According to r2SCAN+SOC, the neutral point defect Pd_i in La2 Pd6 Sn1 [P-3, No. 147] (periodic cell with 27 atoms) (remark: doubtful: the average over energy may be far from the value at the Fermi level itself, and can even change the other way) has a density of states N(E) averaged over approximately E_F ± 0.4 eV of 0.463 states/eV per atom.
According to r²SCAN, the (101) surface of Ta4W5 [I4/mmm] (9.1 Å film) has a vacuum work function of 3.96 eV.
At the r²SCAN level, Ca8Pd6CuAg [Fmm2] shows an average distance d_avg from Ag to the 2 nearest atoms of 2.762 Å.
At the HSE06 level, the neutral point defect V_S (site 2 of 3) in ordered PbSn2S1.5Se1.5 [P3m1, No. 156] (periodic cell with 36 atoms) shows a calculated E_LUMO − E_HOMO of 0.000 eV.